First-principles data

## Pd2IrTe6 (P-31m)
r2SCAN+rVV10 results
mean Bader atomic volume of palladium: 18.4 Å^3
mean Bader atomic volume of iridium: 20.1 Å^3
mean Bader atomic volume of tellurium: 27.2 Å^3

## ScMg3Zn8 (R3m, no. 160)
r2SCAN meta-GGA results
lightness in the CIE L*a*b* color space: 87
redness (a*): 0.00
b* coordinate in CIELAB colour space: -2
C*ab: 2

## Sc2ZrCo2 (C2/c, no. 15)
r2SCAN meta-GGA results
free-carrier plasma frequency: 2.48 eV
Fermi velocity vF (rms): 2.31 ×10⁵ m/s
resistivity–mean free path product (ρλ): 19.6 ×10⁻¹⁶ Ω m²
lowest Drude plasma frequency: 2.16 eV
largest intraband plasma frequency: 2.95 eV
ρλ product along the best axis: 14.5 ×10⁻¹⁶ Ω m²

## Tl2InNpBr8 (P2/m, no. 10)
r2SCAN+U results
mean Bader charge on thallium atoms: 0.72 e
mean Bader charge on indium atoms: 1.52 e
mean Bader charge on neptunium atoms: 2.02 e
mean Bader charge on bromine atoms: -0.62 e

## La2PtZn3 (Pmm2, no. 25)
r2SCAN meta-GGA results
imaginary part of the interband dielectric function at 3 eV: 7.6
imaginary part of the interband dielectric function at 5 eV: 6.2

## CaZnGa6 (P4/mmm, no. 123)
r2SCAN meta-GGA results
real relative permittivity (n² − k²) at 633 nm: -4.9
absorptive part ε2 of the complex permittivity for 633 nm light: 27

## GeCl4 (P2_1/c, no. 14)
r2SCAN+rVV10 results
average electron effective mass: 1.50 mₑ

## Li2ZnGe (P6_3/mmc, no. 194)
r2SCAN meta-GGA results
remark: metallic, and in good metals electrons carry most of the heat
Pugh's ratio B/G: 1.12
longitudinal wave speed cL: 5.14 km s⁻¹
shear sound velocity: 3.28 km s⁻¹
Debye velocity: 3.61 km s⁻¹
Debye characteristic temperature: 425 K
minimum phonon thermal conductivity: 1.0 W/m-K